Simulation summary

Ag2ZnBr2Cl2 (Pmn21) by r2SCAN+rVV10 -> splitting of the top two valence bands 0.00 eV
CsGeNbS5 (P-1) by r2SCAN+rVV10 -> splitting of the top two valence bands 0.00 eV
Mg3MoN4 (C2/m) by r2SCAN -> splitting of the top two valence bands 0.36 eV
Ca5Al2Si3O14 (C2/c) by r2SCAN -> splitting of the top two valence bands 0.00 eV
Fr2AgAlF6 (Fm-3m) by r2SCAN -> splitting of the top two valence bands 0.00 eV
SrLaPS (R3m) by r2SCAN+rVV10 -> splitting of the top two valence bands 0.00 eV
CsRbSnTeS2 (C2/m) by r2SCAN+rVV10 -> splitting of the top two valence bands 0.17 eV
C15H12ClF2N3O3 (P-1) by r2SCAN+rVV10 -> splitting of the top two valence bands 0.26 eV
KLuMo2O8 (Pbcn) by r2SCAN -> splitting of the top two valence bands 0.00 eV
K2H2P2O6·H2O (P21/c) by r2SCAN -> splitting of the top two valence bands 0.00 eV
RaUSi2O8 (Cmcm) by r2SCAN -> splitting of the top two valence bands 0.00 eV
Tl3B3S10 (P-1) by r2SCAN -> splitting of the top two valence bands 0.10 eV
Zn2ScO2(PO4) (C2/c) by r2SCAN -> splitting of the top two valence bands 0.14 eV
LaMgAl11O19 (P63mc) by r2SCAN -> splitting of the top two valence bands 0.01 eV
C4H4Li2O6 (C2221) by r2SCAN+rVV10 -> splitting of the top two valence bands 0.00 eV
Sr3PbTe4 (Pmmm) by r2SCAN+rVV10 -> splitting of the top two valence bands 0.03 eV